Simulation summary

Li2NaAuO in P4/mmm / PBEsol / bulk modulus K 46 GPa
TiW2NbSi4 in Pmm2 / PET-OMat-S (machine-learned potential) / bulk modulus K 169 GPa
NaHTe in P2$_1$/m / AM05 / bulk modulus K 14 GPa
HfTiTaN3 in I4mm / MACE-MPA-0 (machine-learned potential) / bulk modulus K 291 GPa
ZrCuGa in P-6m2 / PBEsol / bulk modulus K 135 GPa
Cd$_2$HgZnSTe$_3$ in Amm2 / PET-OMat-S (machine-learned potential) / bulk modulus K 38 GPa
LaZrNi4Ga2 in P-6m2 / MACE-MPA-0 (machine-learned potential) / bulk modulus K 99 GPa
TaNbAsBi in Pc / PET-OMAD-S (machine-learned potential) / bulk modulus K 142 GPa
Hg$_7$S$_2$Se$_3$Te$_2$ in R3m / PBEsol / bulk modulus K 49 GPa
Pb4SiGe3 in R3m / MACE-MPA-0 (machine-learned potential) / bulk modulus K 33 GPa
Ta$_2$Cu$_2$Si$_2$AsP in P4mm / PET-OMat-S (machine-learned potential) / bulk modulus K 153 GPa
CuAlSeS in Cm / PBEsol / bulk modulus K 76 GPa